DFT results

crystal, space group, method, result
tetragonal Mn-Au-Zn compound MnAu2Zn5, I4/mmm, r2SCAN meta-GGA, main component Vzz of the EFG tensor at Au 6.48 ×10²¹ V/m²; η of the EFG at Au 0.00
orthorhombic platinum zirconium silicide Pt2ZrSi, Cmcm, r2SCAN meta-GGA, main component Vzz of the EFG tensor at Pt 6.88 ×10²¹ V/m²; η of the EFG at Pt 0.91
MgIrGa4, Pmma, r2SCAN meta-GGA, main component Vzz of the EFG tensor at Ir -4.25 ×10²¹ V/m²; η of the EFG at Ir 0.39
MgPt2Si2, C2/m, r2SCAN meta-GGA, main component Vzz of the EFG tensor at Pt 18.8 ×10²¹ V/m²; η of the EFG at Pt 0.35